{"compound": "hydrogenated amorphous SiCN with 39 atomic percent hydrogen (simulated as Si36N22C28H54)", "system": "reaction Si-H + H2 → Si-H + H2 of one molecule with one Si-H bond, at one 1.46 Å bond picked for a low product, with the attacked Si bonded to 1 H and 3 N, and the leaving H to 1 Si, in the product", "method": "r²SCAN+rVV10", "remark": "the glass is a bond-switching model", "separation between the Si under attack and the incoming molecule's attacking H [Å]": 1.45}